Computed values

Crystal, observed, Functional, Remark, Result
Zn contact on BAs (001), -, r2SCAN with HSE06 band edges, this method failed a lab check: a barrier's change between two contacts on one III–V crystal; this method failed a lab check: a barrier's change between two nitrides or other such compounds on Si or Ge, electron barrier 1.36 eV; hole barrier 0.398 eV
TaO2 (100) (P42/mnm)/BAs (110) (F-43m) Schottky contact, -, r2SCAN+rVV10 with HSE06 band edges, this method failed a lab check: a barrier's change between two metals on one substrate, electron barrier 1.11 eV; hole barrier 0.649 eV
Au (001)/TeO2 (101), -, r2SCAN+rVV10 with HSE06 band edges, -, electron barrier 1.68 eV
Cu (110)/ML antimonene junction, -, r2SCAN+rVV10 with HSE06 band edges, "this method failed a lab check: a barrier's change between two contacts, against spectra", electron barrier 0.632 eV; hole barrier 0.838 eV
Fm-3m ScSb(100) on P63mc AlN(10-10), -, r2SCAN+rVV10 with HSE06 band edges, this method failed a lab check: a barrier's change between two metals on one substrate, electron barrier 2.51 eV; hole barrier 3.14 eV
P42/mnm RuO2(100) on Fm-3m CdF2(110), -, r2SCAN+rVV10 with HSE06 band edges, this method failed a lab check: a barrier's change between two metals on one substrate, electron barrier 0.312 eV; hole barrier 4.91 eV
Ni(111) on SrSnO3(001) (orthorhombic perovskite structure), -, r2SCAN+rVV10 with HSE06 band edges, -, electron barrier 0.288 eV
Fm-3m Co2FeAl(111) on P-3m1 MgCl2(0001), -, r2SCAN+rVV10 with HSE06 band edges, this method failed a lab check: a barrier's change between two metals on one substrate, electron barrier 1.28 eV; hole barrier 5.72 eV
"CoSn2 (100) (I4/mcm)/Ba2BiSbO6 (0001) (R-3) Schottky contact, coincidence cell 3", -, r2SCAN+rVV10 with HSE06 band edges, this method failed a lab check: a barrier's change between two metals on one substrate, electron barrier 0.882 eV; hole barrier 1.82 eV
V3Si on Si(001), -, r2SCAN with HSE06 band edges, -, electron barrier 0.455 eV; hole barrier 0.664 eV
Pbam Ru5Si3(010) on I41/amd NbBO4(100), -, r2SCAN+rVV10 with HSE06 band edges, this method failed a lab check: a barrier's change between two metals on one substrate, electron barrier 0.977 eV; hole barrier 3.33 eV
NiAl (110) (Pm-3m)/AlN (10-10) (P63mc) Schottky contact, -, r2SCAN+rVV10 with HSE06 band edges, this method failed a lab check: a barrier's change between two metals on one substrate, electron barrier 2.91 eV; hole barrier 2.74 eV
Pt3Sn (111)/ZrSiO4 (100), -, r2SCAN+rVV10 with HSE06 band edges, -, electron barrier 2.59 eV
Zr3AlN (001) (Cmcm)/ZrO2 (110) (P21/c) Schottky contact, -, r2SCAN+rVV10 with HSE06 band edges, this method failed a lab check: a barrier's change between two metals on one substrate, electron barrier 0.720 eV; hole barrier 4.48 eV
Sc3Si5 contact on CdSe (000-1), -, r2SCAN with HSE06 band edges, this method failed a lab check: a barrier's change between two contacts on one III–V crystal; this method failed a lab check: a barrier's change between two nitrides or other such compounds on Si or Ge, electron barrier -0.350 eV; hole barrier 1.77 eV
Ag (111) (Fm-3m)/CaO (100) (Fm-3m) Schottky contact, -, r2SCAN+rVV10 with HSE06 band edges, this method failed a lab check: a barrier's change between two metals on one substrate, electron barrier 3.06 eV; hole barrier 2.25 eV
P42/mnm IrO2(101) on P42/mnm TiO2(101), -, r2SCAN+rVV10 with HSE06 band edges, this method failed a lab check: a barrier's change between two metals on one substrate, electron barrier 1.48 eV; hole barrier 1.89 eV
MnIr (112) (P4/mmm)/LiBr (110) (Fm-3m) Schottky contact, -, r2SCAN+rVV10 with HSE06 band edges, this method failed a lab check: a barrier's change between two metals on one substrate, electron barrier 3.24 eV; hole barrier 2.90 eV
Fe (110)/Nb2O5 (110), -, r2SCAN+rVV10 with HSE06 band edges, -, electron barrier 0.489 eV
Pd (111)/NaTaO3 (120), -, r2SCAN+rVV10 with HSE06 band edges, -, electron barrier 1.04 eV
Ag contact on ZnS (110), "Ag on ZnS: Schottky barrier for electrons = 1.65 eV (300 K, vacuum cleaved, photoresponse)", r2SCAN with HSE06 band edges, this method failed a lab check: a barrier's change between two contacts on one III–V crystal; this method failed a lab check: a barrier's change between two nitrides or other such compounds on Si or Ge, electron barrier 1.61 eV; hole barrier 1.75 eV
FeCo (110) (Pm-3m)/MgO (100) (Fm-3m) Schottky contact, -, r2SCAN+rVV10 with HSE06 band edges, this method failed a lab check: a barrier's change between two metals on one substrate, electron barrier 3.20 eV; hole barrier 3.50 eV
Au on InAs(110), Au on InAs: Schottky barrier for holes = 0.47 eV (interface Fermi level above valence band maximum), r2SCAN with HSE06 band edges, this method failed a lab check: a barrier's change between two contacts on one III–V crystal; this method failed a lab check: a barrier's change between two nitrides or other such compounds on Si or Ge, electron barrier -0.257 eV; hole barrier 0.506 eV
"Ta2C (0001) (P-3m1)/AlN (0001)A (P63mc) Schottky contact, coincidence cell 2", -, r2SCAN+rVV10 with HSE06 band edges, this method failed a lab check: a barrier's change between two metals on one substrate, electron barrier 2.39 eV; hole barrier 3.25 eV